Calculated properties

We ran r²SCAN+rVV10 on the reaction O-H* + O-Mg(EtCp)* → (O)2Mg* + EtCpH (later ligand exchange; following O-H* + Mg(EtCp)2 → O-Mg(EtCp)* + EtCpH; the grafted Mg is bonded to one O and one OH of the surface) on OH-functionalized amorphous SiO$_2$ (4.1 groups/nm²) (lateral cell size 1.45 nm²) (remark: one patch of a glass that a learned potential made) and found that its TS bond length of the new H-C bond is 1.37 Å, its TS bond length of the scissile O-H bond is 1.28 Å, its Mg-C distance at the transition state (a bond that the reaction breaks, shortest of 5) is 2.29 Å, its Mg-C distance at the transition state (a bond that the reaction breaks, longest of 5) is 2.66 Å and its lower bound on the magnitude of the TS imaginary frequency is 1074 cm⁻¹. When the removal of one surface atom as GeF(g) on Ge(111):H, one H on each top Ge atom, after substituting F for 2.4 H per nm² (A = 1.25 nm² per surface cell) is calculated with RPBE//r²SCAN+rVV10 (remark: not checked against measurements; an upper bound), the energy of removal at the most favourable site found, using surface ligands where any are needed is 3.45 eV. We ran LAK with a full core hole on r²SCAN geometries on an O atom (of a hydroxyl; neighbours Zn at 2.01 Å (which has 4 O), Zn at 2.01 Å (4 O), Zn at 2.04 Å (4 O); H at 0.977 Å; 0.98 Å from the defect) at interstitial H (charge +1; as a hydroxyl; nearest metals Zn at 2.4 Å, Zn at 2.5 Å, Zn at 2.6 Å, Zn at 2.6 Å and Ga at 2.8 Å) in amorphous ternary oxide containing gallium and zinc in a mole ratio of 1 to 5 (remark: such values missed their lab check; a learned potential made the glass) and found that its O K-edge absorption onset shift relative to the same atom without the defect is 2.23 eV and its shift of the intensity-weighted mean energy of the O K-edge absorption vs. the same atom with the defect absent is 0.68 eV. When the reaction Co(Me-amd)2* → Co(CH3NC(CH2)NCH3)(Me-amd)* + H* on Si-terminated CoSi2(111) precovered with 6.1 I per nm² (1.49 nm² cell, Me-amd: N,N'-dimethylacetamidinate) is calculated with rev-vdW-DF2 (remark: this method missed its lab check on clean surfaces' barriers; an adsorbed state may be short-lived; the surface itself rearranges; the search may have missed a lower arrangement of the layer), the forward activation barrier from the adsorbed reactant is 2.04 eV. We ran optB88-vdW//rev-vdW-DF2 on RhH(CO)$_4$(ads) → Rh(CO)$_4$(ads) + H(ads) on the Rh(111) surface (remark: the same calculation in rev-vdW-DF2 missed its lab check; it probably has a faster way to split) and found that its E$_{TS}$ − E(gas-phase reactant) is -3.60 eV. When a Cl atom (bonded to Ta) of intact adsorbed TaCl5 on β-Si$_3$N$_4$(0001) surface with 6.0 NH$_2$ and 6.0 NH groups per nm² (adsorbed at a surface density of 0.67 × 10¹⁴ per cm²) is calculated with PBEsol ΔSCF on r²SCAN+rVV10 geometries (remark: not checked against measurements; a bond of the surface opens), the Cl 2p3/2 chemical shift referenced to gas-phase TaCl$_5$, mean of 5 Cl bonded to Ta is -4.47 eV. We ran spin-polarized r²SCAN+rVV10 on geometries relaxed without spin on a short-circuited TaN(111)/Hf$_{0.5}$Zr$_{0.5}$O$_2$(001)/TaN(111) capacitor with a polar Pca2_1 film and Ta-terminated electrodes (8 cation layers, ordered alloy, rock-salt TaN pseudomorphic to the film, abrupt, single domain, P = 0 for cubic fluorite, 1/2 O vacancy per outermost top-interface cation, P pointing at the top interface) (remark: the same calculation in HSE06 missed its lab check; an electrode reconstructed) and found that its electron Schottky barrier height with polarization pointing away from the interface is 0.93 eV, its n-type Schottky barrier with polarisation pointing towards the interface is 0.56 eV, its hole barrier Φ$_h$ at the interface with negative bound polarization charge is 3.66 eV and its hole injection barrier at the electrode to which the polarization points is 4.04 eV. We ran r²SCAN+rVV10 on rescaled rev-vdW-DF2 geometries on outward diffusion of F at the Cu(100) surface (the most weakly bound atom of an adsorbed layer of 10.2 F atoms/nm² (6 per cell), with the others left on the surface, from its most stable site 2.15 to 4.3 Å deep to that on the surface) (remark: not checked against measurements; a host atom moved far off its site; metastable, as a structure with a displaced host atom lies lower; a lower route may have been missed; the saddle leads to a state with another adatom moved; not the effective barrier, as the route passes a lower minimum that would trap the atom) and found that its E$_{TS}$ − E$_{IS}$ without zero-point energy is 0.05 eV. We ran DD-PBE0 + transition-state theory with r²SCAN prefactors on missing oxygen atom in amorphous In-Ga oxide with an In-to-Ga atomic ratio of 3:1 (180-atom supercell, sample 6) (remark: a learned potential made the glass; not checked against measurements; corrected for the glass's own relaxation) and found that its base-10 logarithm of the diffusivity prefactor D$_0$ in cm²/s in the +2 charge state, 100–400 °C is -1.1. We ran r²SCAN+rVV10 on one N2 molecule in a-CaMgSi$_2$O$_6$ (at one cell's bottleneck, in a ring of 1 Ca, 1 Mg, 4 Si and 6 O atoms, centred 1.71 Å from the nearest atom of the undisturbed glass, closest contact N to Ca 2.47 Å, at the transition state) (remark: a learned potential made the glass; bonds of the glass change) and found that its net molecular charge (Bader) is -0.09 e, its intramolecular bond distance is 1.115 Å, its largest single-atom displacement of the glass network is 1.00 Å and its strain energy stored in the glass is 1.45 eV. When the reaction Sn(tfac)4* → Sn vacancy + Sn(tfac)4(g) (tfac = trifluoroacetylacetonate) at a top Sn atom (originally bonded to 5 O and 1 F) on SnO$_2$(110) (rutile, fluorinated, F coverage 9.3 nm⁻²) (A = 1.29 nm² per surface cell) is calculated with ωB97M-V//r²SCAN+rVV10 (remark: not checked against measurements; a state may be metastable; crowded by its periodic images; sensitive to the slab's thickness; the last uptake includes an O atom's return to its site), the energy to desorb the etch product is 2.66 eV. We ran DFT-r2SCAN on H_i near the a-Y$_2$O$_3$/a-SiO$_2$ interface (amorphous Y$_2$O$_3$ layer, 3.8 Å away from interface 1, bonded to 1 oxygen when the charge is +2 and to 3 yttrium when it is -1) (remark: one site in one model; includes a wider rearrangement of the stack; the H stays a proton, with its electrons on the stack's own atoms; not converged with the cell's size; a charge may be bound only by the small cell; its depth differs with its charge; the same calculation in HSE06 missed its lab check) and found that its effective electron correlation energy, U_eff, of the defect in charge state +1 is 3.31 eV. When gaseous CoBr3 (name: cobalt tribromide) is calculated with binary-encounter-Bethe (BEB) theory on G0W0 levels//ωB97X-D3(BJ) (remark: not checked against measurements), the total electron-impact ionization cross section at 100 eV is 14.7 Å², the total electron-impact ionization cross section at 200 eV is 11.6 Å², the total electron-impact ionization cross section at 500 eV is 6.91 Å² and the total electron-impact ionization cross section at 1000 eV is 4.23 Å². We ran RPBE//r²SCAN+rVV10 on the reaction AlCl3(PMe3)2* + 3 H* (on O) → Al vacancy holding 3 H + AlCl3(PMe3)2(g) at a top Al atom (originally bonded to 3 O) on bare amorphous Al2O3 (1.11 nm² cell) (remark: not checked against measurements; a state may be metastable; crowded by its periodic images; one patch of a glass that a learned potential made) and found that its energy to desorb the etch product is -0.26 eV. When an added Cl atom (bonded to 3 Ti at 2.45 to 2.50 Å and 2 Hf at 2.57 to 2.62 Å; 1.5 Å into the orthorhombic Hf0.5Zr0.5O2 from the electrode's outer plane that the polarization points towards) at interstitial Cl (1.5 Å into the orthorhombic Hf0.5Zr0.5O2 from the electrode's outer plane that the polarization points towards) in a stack of TiN(111)/o-Hf$_{0.5}$Zr$_{0.5}$O$_2$/TiN(111) heterostructure with extra O at an areal density of 5.6 nm⁻² is calculated with LAK ΔSCF on r²SCAN geometries (remark: atoms' shifts narrowly missed their lab check; one small model of the interface; the oxide has a head-to-head domain wall; includes a wider rearrangement of the stack; atoms move off their sites; the oxide's binding energies are probably too high), the Cl 2p3/2 BE (vs. E$_F$, calibrated to one measured line) is 201.74 eV. We ran optB88-vdW on rev-vdW-DF2 geometries on an ordered monolayer of the carboxylic acid C7H6O2 (R-COOH → RCOO* + ½ H2, R = phenyl) on pristine Pt(111) (molecular coverage 5 nm⁻², 2 per periodic cell) (remark: this kind of calculation missed its lab check; such changes were mostly too negative; noisy by about 0.05 eV) and found that its work function difference (coated minus uncoated) is -2.29 eV.